Calculations on an In atom (with a share of the trapped electrons; neighbours O at 2.05, 2.20 and 2.29 Å; H at 1.79 Å; nearest metal In at 2.85 Å; 1.79 Å from the defect) at an O vacancy holding one H (charge -1; as H on metal; the missing O was bonded to 3 In; nearest metals In at 1.9 Å, In at 1.9 Å, In at 2.0 Å, Zn at 2.9 Å and Ga at 3.5 Å) in amorphous InGaZnO4 (cooled at 3 K/ps) with r2SCAN (remark: not checked against measurements; a learned potential made the glass; metals trap two of the electrons, and in HSE06 such forms are almost never as stable as charge +1; includes a lasting rearrangement of the glass; without the cell's charged background, about 0.2 eV higher per unit of positive charge; with the core hole its sign may differ) yield an initial-state In 1s core-level binding energy shift relative to the In average in the defect-free film of 0.47 eV and a ΔE_B(In 1s, initial state) with respect to the same site in the defect-free cell of 0.20 eV.